We ran r²SCAN+rVV10 on a lone copper adatom on monolayer MoS₂ (remark: this method missed its lab check on barriers) and found that its hopping diffusion barrier E_hop along the lowest-barrier direction is 0.324 eV.